With r²SCAN, we obtain for BaAu₂In (Pnma, no. 62) a principal EFG component Vzz at the Ba site of 2.91 ×10²¹ V/m², an asymmetry parameter η of the Ba EFG tensor of 0.63, an absolute value of the nuclear quadrupole coupling constant of barium of 16.6 MHz, a highest pure quadrupole resonance frequency of barium of 8.85 MHz, a principal EFG component Vzz at the In site of 9.53 ×10²¹ V/m² and an asymmetry parameter η of the In EFG tensor of 0.02.
With r2SCAN+U+rVV10, we obtain for Ni(NO3)2·6H2O (P-1) a principal EFG component Vzz at the Ni site of 1.63 ×10²¹ V/m², an asymmetry parameter η of the Ni EFG tensor of 0.26, an absolute value of the nuclear quadrupole coupling constant of nickel of 6.40 MHz and a highest pure quadrupole resonance frequency of nickel of 3.23 MHz.
Calculations on ScTaRh₂ (P4/mmm, no. 123) with r²SCAN yield a principal EFG component Vzz at the Sc site of -1.26 ×10²¹ V/m², an asymmetry parameter η of the Sc EFG tensor of 0.00, an absolute value of the nuclear quadrupole coupling constant of scandium of 6.68 MHz, a highest pure quadrupole resonance frequency of scandium of 1.43 MHz, a principal EFG component Vzz at the Ta site of -1.15 ×10²¹ V/m² and an asymmetry parameter η of the Ta EFG tensor of 0.00.
With r2SCAN+U, we obtain for Rb2KVF6 (C2/m) a principal EFG component Vzz at the Rb site of -1.24 ×10²¹ V/m², an asymmetry parameter η of the Rb EFG tensor of 0.84, an absolute value of the nuclear quadrupole coupling constant of rubidium of 4.01 MHz, a highest pure quadrupole resonance frequency of rubidium of 2.23 MHz, a principal EFG component Vzz at the K site of -0.66 ×10²¹ V/m² and an asymmetry parameter η of the K EFG tensor of 0.79.